{"formula": "orthorhombic Sr₂Ag", "sg": "Pnnm, #58", "case": "at 4 GPa", "xc": "DFT-r2SCAN", "distance from Ag to its farthest first-shell neighbor [Å]": 3.059, "ΔV/V [%]": -15.15}
{"formula": "η-Hf₃N₂", "xc": "vdW-DF3-opt1", "DOS within ~0.2 eV of EF [states/eV per atom]": 0.336}